N3NbTi2(001) (No. 139), film thickness 19.2 Å | r2SCAN+rVV10 (remark: doubtful: it includes the strain energy of another functional's geometry) | surface energy per unit area 1.82 J/m^2
Ge4SSnTe4 (No. 160), Br replacing Te (site 2 of 4), 8.33% Br substitution | r2SCAN+rVV10 | a 4.184 Å | c lattice constant 53.24 Å | average of the 3 shortest interatomic distances from the doping site 2.929 Å | volume change per atom -0.386 %